{"formula": "NbV2Pt", "sg": "P42/mmc", "xc": "r²SCAN", "L*": 84, "color coordinate a*": -1, "b* value": 2, "chroma C*": 2}
{"formula": "Sn₃CuRu₂Mg₃", "sg": "P-62m", "xc": "r²SCAN", "L*": 72, "color coordinate a*": 3, "b* value": -1, "chroma C*": 3}
{"formula": "MoW₅V₂", "sg": "Pbam", "xc": "r²SCAN", "L*": 79, "color coordinate a*": 2, "b* value": 1, "chroma C*": 3}
{"formula": "NbScB₃", "sg": "Cmcm", "xc": "r²SCAN", "L*": 73, "color coordinate a*": -1, "b* value": 1, "chroma C*": 1}
{"formula": "PtCaGe₂", "sg": "Immm", "xc": "r²SCAN", "L*": 75, "color coordinate a*": 0.00, "b* value": 4, "chroma C*": 4}
{"formula": "Ag₅Cu₃", "sg": "P4mm", "xc": "r²SCAN", "L*": 91, "color coordinate a*": 3, "b* value": 16, "chroma C*": 16}
{"formula": "Pt₂NbTa", "sg": "Cmmm", "xc": "r²SCAN", "L*": 83, "color coordinate a*": 0.00, "b* value": 5, "chroma C*": 5}
{"formula": "CaHfNi4Si4", "sg": "P4/mmm", "xc": "r²SCAN", "L*": 72, "color coordinate a*": 3, "b* value": 4, "chroma C*": 5}
{"formula": "Mg₆SrGe₂", "sg": "P4/mmm", "xc": "r²SCAN", "L*": 86, "color coordinate a*": -1, "b* value": -1, "chroma C*": 1}
{"formula": "MgY₂LaO", "sg": "P4/mmm", "xc": "r²SCAN", "L*": 82, "color coordinate a*": -5, "b* value": 4, "chroma C*": 6}
{"formula": "A15 Nb₃Te", "xc": "r²SCAN", "L*": 83, "color coordinate a*": -2, "b* value": 5, "chroma C*": 5}
{"formula": "GaPd₂LaSi", "sg": "P4/nmm", "xc": "r²SCAN", "L*": 78, "color coordinate a*": 0.00, "b* value": 10, "chroma C*": 10}
{"formula": "Zn₉Cu₂Zr₃", "sg": "Immm", "xc": "r²SCAN", "L*": 77, "color coordinate a*": 0.00, "b* value": 4, "chroma C*": 4}
{"formula": "Ga₃CuPt₄Ca₂", "sg": "P-4m2", "xc": "r²SCAN", "L*": 82, "color coordinate a*": -2, "b* value": 8, "chroma C*": 8}
{"formula": "shandite-type Ni3Sn2S2", "sg": "R-3m", "xc": "r²SCAN", "L*": 75, "color coordinate a*": 3, "b* value": 5, "chroma C*": 6}
{"formula": "Rh₃Sc₃GeAs₂", "sg": "P-62m", "xc": "r²SCAN", "L*": 72, "color coordinate a*": 0.00, "b* value": -2, "chroma C*": 2}
{"formula": "Ti3AlN", "sg": "Cmcm", "xc": "r²SCAN", "L*": 76, "color coordinate a*": 1, "b* value": 2, "chroma C*": 2}
{"formula": "ScBiS₂", "sg": "C2/c", "xc": "r2SCAN+rVV10", "L*": 69, "color coordinate a*": -5, "b* value": 9, "chroma C*": 11}
{"formula": "In₂Pd₃Mg", "sg": "P-3m1", "xc": "r²SCAN", "L*": 77, "color coordinate a*": 19, "b* value": 25, "chroma C*": 32}
{"formula": "Cu₆SrAs₄", "sg": "I4/mmm", "xc": "r²SCAN", "L*": 67, "color coordinate a*": 8, "b* value": 1, "chroma C*": 8}
{"formula": "In₂Rh₄MgSc", "sg": "P4/mmm", "xc": "r²SCAN", "L*": 77, "color coordinate a*": 5, "b* value": 2, "chroma C*": 6}
{"formula": "Sn₂Cu₂Sm", "sg": "P4/nmm", "xc": "r²SCAN", "L*": 79, "color coordinate a*": -2, "b* value": 1, "chroma C*": 2}
{"formula": "InRh₅Zr₂B₂", "sg": "P4/mbm", "xc": "r²SCAN", "L*": 76, "color coordinate a*": 5, "b* value": 3, "chroma C*": 6}
{"formula": "In₂PtY₈", "sg": "C2/m", "xc": "r²SCAN", "L*": 77, "color coordinate a*": 1, "b* value": 6, "chroma C*": 7}
{"formula": "RuSbP", "sg": "P21/c", "xc": "r²SCAN", "L*": 70, "color coordinate a*": 0.00, "b* value": -2, "chroma C*": 2}
{"formula": "Pd₃Si", "sg": "I-4", "xc": "r²SCAN", "L*": 78, "color coordinate a*": 1, "b* value": 5, "chroma C*": 5}
{"formula": "Nb4Ni2In5", "sg": "P2/m", "xc": "r²SCAN", "L*": 78, "color coordinate a*": 1, "b* value": 2, "chroma C*": 2}
{"formula": "Al₄PdIrCa₂", "sg": "Amm2", "xc": "r²SCAN", "L*": 76, "color coordinate a*": 7, "b* value": 10, "chroma C*": 12}
{"formula": "Pt₂MnHf", "sg": "P4/mmm", "xc": "r²SCAN", "L*": 76, "color coordinate a*": -7, "b* value": 10, "chroma C*": 12}
{"formula": "Cu₁₀MgCa", "sg": "Pmmm", "xc": "r²SCAN", "L*": 85, "color coordinate a*": 3, "b* value": 7, "chroma C*": 7}
{"formula": "CuRh₂Sr₂Ge₃", "sg": "Amm2", "xc": "r²SCAN", "L*": 76, "color coordinate a*": -1, "b* value": 10, "chroma C*": 10}
{"formula": "AlGa₄Zn", "sg": "C2/c", "xc": "r²SCAN", "L*": 95, "color coordinate a*": 0.00, "b* value": 0.00, "chroma C*": 0.00}